Calculated properties

| compound | case | method | remark | result |
|---|---|---|---|---|
| bare Ir(111) | N atom (in C8H20N2Si; bonded to H, C and Si) of reacted SiH2(NHtBu)2 (split into C8H20N2Si (on Ir) and 2 × H (on Ir)), coverage 0.63 per nm² | PBEsol ΔSCF on r2SCAN+rVV10 geometries | its lab check passed, but had no case like this; other products may be lower | N 1s binding energy (referenced to the Fermi level, calibrated to one measured line) 397.79 eV |
| bare AlN(10-10) | surface N atom (bonded to 3 Al, and to Si of the adsorbate; 0.1 Å above the adsorbate-free surface's top heavy atom) beside reacted SiH3(NiPr2) (split into C6H16NSi (on Al and N) and H (on Al)), coverage 1.08 per nm² | r2SCAN ΔSCF on r2SCAN+rVV10 geometries | its lab check passed, but had no case like this; other products may be lower | E_B(N 1s) (adsorbate-free surface E_vac = 0, calibrated to one experimental line) 402.18 eV; N 1s CLS relative to the substrate component 1.07 eV; initial-state part of BE(N 1s) − BE(substrate N 1s) 0.86 eV; relaxation contribution to the N 1s chemical shift with respect to the substrate peak 0.21 eV |
| distorted cubic TaN(100) without adsorbates | surface N atom (bonded to 5 Ta, and to Si of the adsorbate; 0.6 Å below the adsorbate-free surface's top heavy atom) beside intact adsorbed Si2H6, adsorbed at an areal density of 0.65/nm² | RPBE ΔSCF on r2SCAN+rVV10 geometries | its lab check passed, but had no case like this; the thin slab distorts; the surface is metastable, as it has a lower form; the slab is probably too thin, so it may be 0.4 eV off; at best metastable, as a reacted form is lower | N 1s binding energy (referenced to the Fermi level, calibrated to one measured line) 397.92 eV; N 1s CLS relative to the substrate component -0.53 eV |
| non-crystalline Si3N4 with 4.3 F and 4.3 NH terminations per nm² | surface N atom (bonded to H and Si, and to O of the adsorbate; 0.1 Å below the adsorbate-free surface's top heavy atom) beside reacted O2 (split into O (on N) and O (on Si)), adsorbed at an areal density of 0.86/nm² | r2SCAN ΔSCF on r2SCAN+rVV10 geometries | its lab check passed, but had no case like this; one small patch, and a learned potential made the glass; the surface is metastable, as it has a lower form; other products may be lower | E_B(N 1s) (adsorbate-free surface E_vac = 0, calibrated to one experimental line) 405.09 eV; N 1s CLS relative to the substrate component 2.27 eV; initial-state part of BE(N 1s) − BE(substrate N 1s) 1.75 eV; relaxation contribution to the N 1s chemical shift with respect to the substrate peak 0.52 eV |
| clean Mo(110) | N atom (in C10H24N3W; bonded to C and W, and to 2 Mo of the surface) of reacted W(NtBu)2(NMe2)2 (split into C10H24N3W (on Mo) and C2H6N (on Mo)), adsorbed at an areal density of 0.65/nm² | PBEsol ΔSCF on r2SCAN+rVV10 geometries | its lab check passed, but had no case like this; other products may be lower | N 1s binding energy (referenced to the Fermi level, calibrated to one measured line) 397.90 eV |
| hydroxylated α-Al2O3(0001), with 15.3 bridging OH per nm² | N atom (in a molecule with no bond to the surface; bonded to 2 C and Zr; accepting an H bond from O; one of 3 alike) of intact adsorbed ZrCp(NMe2)3, coverage 0.73 per nm² | HSE06 ΔSCF on r2SCAN+rVV10 geometries | its lab check passed, but had no case like this | E_B(N 1s) (adsorbate-free surface E_vac = 0, calibrated to one experimental line) 401.83 eV |
| hydroxylated hexagonal La2O3(0001) (10.0 OH/nm²) | N atom (in C6H18N3Zr; bonded to 2 C and Zr; accepting an H bond from O; one of 3 alike) of the adsorbed product of the step O-H* + Zr(NMe2)4 → O-Zr(NMe2)3* + HNMe2, adsorbed at an areal density of 0.83/nm² | r2SCAN ΔSCF on r2SCAN+rVV10 geometries | its lab check passed, but had no case like this; one of several forms of this termination; the surface is metastable, as it has a lower form; the product may have lower forms; a little less sure, as it converged slowly | E_B(N 1s) (adsorbate-free surface E_vac = 0, calibrated to one experimental line) 400.93 eV |
| bare C54-TiSi2(001) | N atom (in C6H18N3Ti; bonded to 2 C and Ti, and to Ti of the surface; one of 2 alike) of reacted TiCp(NMe2)3 (split into C6H18N3Ti (on Si and Ti) and C5H5 (on Ti)), coverage 0.64 per nm² | RPBE ΔSCF on r2SCAN+rVV10 geometries | its lab check passed, but had no case like this; the thin slab distorts; the surface is metastable, as it has a lower form; other products may be lower | N 1s binding energy (referenced to the Fermi level, calibrated to one measured line) 398.34 eV |
| clean InP(110) surface | N atom (bonded to 2 C and Hf; one of 2 alike) of intact adsorbed HfCp(NMe2)3, adsorbed at an areal density of 0.68/nm² | r2SCAN ΔSCF on r2SCAN+rVV10 geometries | its lab check passed, but had no case like this | E_B(N 1s) (adsorbate-free surface E_vac = 0, calibrated to one experimental line) 403.31 eV |
| clean GaN(10-10) surface | surface N atom (bonded to 3 Ga, and to Si of the adsorbate; level with the adsorbate-free surface's top heavy atom; one of 2 alike) beside reacted Si2H6 (split into H4Si2 (on N) and 2 × H (on Ga)), adsorbed at an areal density of 1.01/nm² | PBEsol ΔSCF on r2SCAN+rVV10 geometries | its lab check passed, but had no case like this; other products may be lower | E_B(N 1s) (adsorbate-free surface E_vac = 0, calibrated to one experimental line) 402.67 eV; N 1s CLS relative to the substrate component 0.59 eV |
| a-Si2N2O carrying 1.7 NH2, 3.4 OH and 3.4 NH groups per square nanometre | surface N atom (bonded to H and Si, and to C of the adsorbate; 1.2 Å below the adsorbate-free surface's top heavy atom) beside reacted CF3COOH (inserted into a surface Si-N bond), adsorbed at an areal density of 0.85/nm² | r2SCAN ΔSCF on r2SCAN+rVV10 geometries | its lab check passed, but had no case like this; one small patch, and a learned potential made the glass; the surface is metastable, as it has a lower form; other products may be lower | E_B(N 1s) (adsorbate-free surface E_vac = 0, calibrated to one experimental line) 403.72 eV; N 1s CLS relative to the substrate component 1.52 eV; initial-state part of BE(N 1s) − BE(substrate N 1s) 1.00 eV; relaxation contribution to the N 1s chemical shift with respect to the substrate peak 0.52 eV |
| hydroxyl-covered monoclinic ZrO2(001) with a bridging OH density of 7.5 × 10¹⁴ cm⁻² | N atom (in C12H29N3Ta; bonded to 2 C and Ta) of the adsorbed product of the step O-H* + Ta(NtBu)(NEt2)3 → O-Ta(NtBu)(NEt2)2* + HNEt2, adsorbed at an areal density of 0.93/nm² | HSE06 ΔSCF on r2SCAN+rVV10 geometries | its lab check passed, but had no case like this; the product may have lower forms | E_B(N 1s) (adsorbate-free surface E_vac = 0, calibrated to one experimental line) 402.43 eV |
| pristine (001) facet of m-HfO2 | N atom (bonded to 3 Si) of intact adsorbed trisilylamine, adsorbed at an areal density of 0.95/nm² | r2SCAN ΔSCF on r2SCAN+rVV10 geometries | its lab check passed, but had no case like this; the surface is metastable, as it has a lower form; at best metastable, as a reacted form is lower; a bond of the surface opens | E_B(N 1s) (adsorbate-free surface E_vac = 0, calibrated to one experimental line) 403.31 eV |
| bare TiN(100) | surface N atom (bonded to 5 Ti, and to W of the adsorbate; level with the adsorbate-free surface's top heavy atom) beside the adsorbed product of the step WF6 → WF5* + F*, coverage 0.86 per nm² | PBEsol ΔSCF on r2SCAN+rVV10 geometries | its lab check passed, but had no case like this; the program warned about the relaxation's electronic state; the product may have lower forms | N 1s binding energy (referenced to the Fermi level, calibrated to one measured line) 398.05 eV; N 1s CLS relative to the substrate component 0.62 eV |
| NH2-terminated α-cristobalite SiO2(101) (4.9 NH2/nm²) | surface N atom (bonded to 3 H and Si; donating an H bond to Br, donating an H bond to N; 0.1 Å below the adsorbate-free surface's top heavy atom) beside reacted HBr (split into Br (with no bond to the surface) and H (on N)), adsorbed at an areal density of 0.61/nm² | PBEsol ΔSCF on r2SCAN+rVV10 geometries | its lab check passed, but had no case like this; one of several forms of this termination; the surface is metastable, as it has a lower form; other products may be lower | E_B(N 1s) (adsorbate-free surface E_vac = 0, calibrated to one experimental line) 404.78 eV |
| bare anatase TiO2(101) | N atom (bonded to 2 C and Si, and to Ti of the surface; one of 2 alike) of intact adsorbed SiH(NMe2)3, coverage 0.86 per nm² | PBEsol ΔSCF on r2SCAN+rVV10 geometries | its lab check passed, but had no case like this; at best metastable, as a reacted form is lower | E_B(N 1s) (adsorbate-free surface E_vac = 0, calibrated to one experimental line) 404.68 eV |
| clean Ge(100)-p(2×2) with buckled dimers | N atom (in C2H6N; bonded to 2 C, and to Ge of the surface) of the adsorbed product of the step Hf(NMe2)3* → Hf(NMe2)2* + NMe2* (earlier: Hf(NMe2)4 dissociates at its bond to NMe2), adsorbed at an areal density of 0.78/nm² | HSE06 ΔSCF on r2SCAN+rVV10 geometries | its lab check passed, but had no case like this; the product may have lower forms | E_B(N 1s) (adsorbate-free surface E_vac = 0, calibrated to one experimental line) 402.69 eV |